First-principles data

With WC, we obtain for Ru2PtGa3 (P4/mmm) a density of states within about 0.2 eV of the Fermi level of 0.481 states/eV per atom.
With r2SCAN, we obtain for V4Pd5Pt3 (C2) (+4.5% (001) biaxial strain) (remark: doubtful) an energy relative to the unstrained cell of 39.09 meV/atom.
Calculations on Co2PtNiSi2 (P-4m2) with LDA yield an energy of formation of -0.47 eV per atom.
Calculations on Ag2Al2S3Te (C2) with PET-MAD-S 1.6 (machine-learned potential) (remark: without LO-TO splitting) yield a top optical phonon of 421 cm⁻¹.
Calculations on Co2Pd2GeSi (P4mm) with HSE06 yield a calculated band gap of 0.00 eV.
Calculations on germanium tetraiodide (C2/c) with HSE06+D3 yield a calculated band gap of 2.97 eV.
With r2SCAN, we obtain for SrPtBr6 (R-3) an elastic constant C13 of 18.11 GPa, an elastic constant C33 of 42.44 GPa, an elastic constant C44 of 12.76 GPa, a Poisson's ratio (Hill average) of 0.320, a longitudinal speed of sound in a polycrystal of 2.695 km/s and a transverse speed of sound in a polycrystal of 1.385 km/s.
Calculations on ZrIrCo (Imma) (-1.5% (010) biaxial strain) with PBEsol yield a volume of 14.5 Å³ per atom.